Fe₂PtPd₃Rh₂ in Pmmm, no. 47 | PBEsol | cell volume per atom 13.8 Å³/atom